| formula | symmetry | theory | calculated VBM–CBM gap [eV] |
|---|---|---|---|
| aluminum orthoarsenate | P2/c | DFT-PBE | 2.27 |